We ran GGA-PBEsol on Sn<sub>3</sub>GaPt<sub>2</sub>Ca<sub>2</sub> in Cm and found that its density of states N(E) averaged over approximately E<sub>F</sub> ± 0.4 eV is 0.336 states/eV per atom. We ran GGA-PBEsol on ZrIrSi in Pnma and found that its density of states N(E) averaged over approximately E<sub>F</sub> ± 0.4 eV is 0.531 states/eV per atom, its Hill shear modulus is 119.2 GPa, its E<sub>VRH</sub> is 302.5 GPa, its polycrystalline Poisson's ratio ν (Hill average) is 0.269, its v<sub>L</sub> (polycrystal) is 5.875 km s⁻¹ and its S-wave velocity of the polycrystalline material is 3.302 km s⁻¹. We ran r²SCAN+SOC on a substitutional tin impurity at the aluminum site in AlTa<sub>2</sub>TiC<sub>2</sub> in P6<sub>3</sub>/mmc (1/8 substitution) and found that its density of states N(E) averaged over approximately E<sub>F</sub> ± 0.4 eV is 0.275 states/eV per atom. We ran optB88-vdW on TiTaO4 in P2/c and found that its density of states N(E) averaged over approximately E<sub>F</sub> ± 0.4 eV is 0.484 states/eV per atom, its near-E<sub>F</sub> spin polarization is 66.42 % and its largest local spin magnetic moment μ<sub>spin</sub> is 0.736 μ_B. We ran HSE on a neutral iron vacancy in Sn<sub>2</sub>ZnFeO<sub>6</sub> in R3 (supercell of 40 atoms) and found that its density of states N(E) averaged over approximately E<sub>F</sub> ± 0.4 eV is 0.105 states/eV per atom, its near-E<sub>F</sub> spin polarization is -99.20 %, its net spin magnetic moment per cell is 14 μ_B and its largest local spin magnetic moment μ<sub>spin</sub> is 3.981 μ_B. We ran r²SCAN+rVV10 on a neutral cobalt vacancy in CoHf<sub>3</sub> in Cmcm (supercell of 24 atoms) and found that its density of states N(E) averaged over approximately E<sub>F</sub> ± 0.4 eV is 1.129 states/eV per atom. When HgMnCu<sub>4</sub>Ge<sub>2</sub>Te<sub>8</sub> in Amm2 is calculated with GGA-PBEsol, the density of states N(E) averaged over approximately E<sub>F</sub> ± 0.4 eV is 0.238 states/eV per atom, the near-E<sub>F</sub> spin polarization is -7.96 %, the largest local spin magnetic moment μ<sub>spin</sub> is 3.996 μ_B and the ΔH<sub>mix</sub> relative to Cu<sub>2</sub>HgGeTe<sub>4</sub> (I-42m) and Cu<sub>2</sub>MnGeTe<sub>4</sub> (I-42m) is 3.322 meV atom⁻¹. We ran r²SCAN+D3(BJ) on Hf<sub>4</sub>SSe<sub>6</sub>Te in P3m1 and found that its density of states N(E) averaged over approximately E<sub>F</sub> ± 0.4 eV is 0.131 states/eV per atom. We ran vdW-DF-cx on a substitutional platinum impurity at the iridium site in A15 IrV<sub>3</sub> (25% Pt-doped) and found that its density of states N(E) averaged over approximately E<sub>F</sub> ± 0.4 eV is 0.937 states/eV per atom. When a substitutional ruthenium impurity at the iron site (site 1 of 5) in CoFe<sub>9</sub>Mn<sub>2</sub> in P-6m2 (11.1% Ru-doped) is calculated with r²SCAN (remark: not the ground state; doubtful), the density of states N(E) averaged over approximately E<sub>F</sub> ± 0.4 eV is 0.981 states/eV per atom, the near-E<sub>F</sub> spin polarization is -58.16 %, the net spin magnetic moment per cell is 31.24 μ_B and the largest local spin magnetic moment μ<sub>spin</sub> is 3.659 μ_B. When La4Co2Zn3 in P2/m is calculated with r²SCAN, the density of states N(E) averaged over approximately E<sub>F</sub> ± 0.4 eV is 0.826 states/eV per atom. We ran r²SCAN+D3(BJ) on CuIr<sub>4</sub>La<sub>2</sub>As<sub>3</sub> in P-4m2 and found that its density of states N(E) averaged over approximately E<sub>F</sub> ± 0.4 eV is 0.398 states/eV per atom. When Ti<sub>3</sub>SiGe<sub>5</sub> in C2 is calculated with vdW-DF-cx, the density of states N(E) averaged over approximately E<sub>F</sub> ± 0.4 eV is 0.452 states/eV per atom. We ran r²SCAN+rVV10 on AlPt<sub>3</sub> in I4/mcm and found that its density of states N(E) averaged over approximately E<sub>F</sub> ± 0.4 eV is 0.471 states/eV per atom. When a substitutional lead impurity at the gold site in Au<sub>2</sub>Nb<sub>3</sub> in I4/mmm (1/10 substitution) is calculated with HSE, the density of states N(E) averaged over approximately E<sub>F</sub> ± 0.4 eV is 0.441 states/eV per atom. When a neutral vanadium vacancy (14-fold site) in CrV<sub>4</sub> in R-3m (supercell of 35 atoms) is calculated with GGA-PBEsol, the density of states N(E) averaged over approximately E<sub>F</sub> ± 0.4 eV is 1.358 states/eV per atom.